{"formula": "PdTe2", "sg": "P-3m1", "case": "(10-10) surface, 7.0 Å film", "xc": "PBEsol", "vacuum work function [eV]": 4.8}
{"formula": "NbS", "sg": "P-6m2", "case": "(11-20) surface, 9.8 Å film", "xc": "PBEsol", "vacuum work function [eV]": 4.2}
{"formula": "AgP2BiSe6", "case": "neutral phosphorus-site vacancy (V_P) (site 1 of 2) in a sheet, 30-atom cell", "xc": "PBE", "vacuum work function [eV]": 5.4}
{"formula": "trigonal Hf2TiC3", "sg": "P-3m1", "case": "(10-10) surface, 5.5 Å film", "xc": "PBEsol", "vacuum work function [eV]": 3.8}